r²SCAN+rVV10 predicts that Tl4CuAg3S4 [I-42m] has a formation energy of -0.31 eV/atom.
DFT (PBEsol) predicts that Ga2Al2B3P7 [Imm2, No. 44] has a formation energy of -0.28 eV/atom.
DFT (LDA) predicts that KRb2TlCl6 [R-3] has a formation energy of -1.66 eV/atom.
hybrid DFT (HSE06) gives Hf2GaP [Cmcm, No. 63] a formation energy of -0.99 eV/atom.
DFT (r2SCAN) gives CsRbSc2O4 [P-6m2, No. 187] a formation energy of -2.87 eV/atom.
PET-OMat-S (machine-learned potential) gives InAl3N2P2 [P3m1, No. 156] a formation energy of -0.43 eV/atom.
hybrid DFT (HSE06) predicts that CoPdZn2N [P4/mmm] has a formation energy of 0.10 eV/atom.
PET-MAD-S 1.6 (machine-learned potential) predicts that ZrZnAl2 [P4/mmm, No. 123] has a formation energy of -0.51 eV/atom.